First-principles data

Compound; System; Method; Remark; Result
β-ZrF4(100) with one added ZrF4 unit; ligand transfer F* + SnCl4 → Cl* + SnFCl3, which hands Cl to the added Zr atom (originally bonded to 6 F), 1.54 nm² cell; HSE06-D3(BJ)//r2SCAN+rVV10; "r2SCAN+rVV10 missed its lab check on barriers; a higher saddle may lie on the way; the saddle may be that of another motion"; "activation barrier (from the adsorbed state) 0.16 eV; transition-state energy (relative to the separated reactants) -0.48 eV; reverse barrier (from the adsorbed products) 0.04 eV; overall barrier (largest rise from any state to a later one, desorption included) 1.28 eV"
magnesium replacing aluminum paired with a vacancy of nitrogen at the 180-degree domain wall on (11-20) in wurtzite AlN; armchair inversion domain wall, net defect charge +2, positions (0.333, 0.667, 0) and (-0.333, 0.333, 0) in the non-polar parent unit cell, 107 Å² of wall per defect pair; r2SCAN+rVV10; "not checked against measurements; uncorrected for its images' field, which can attract the wall"; "binding energy to the wall (positive if they attract) 0.321 eV; size of its energy difference between the two domains 0.000 eV"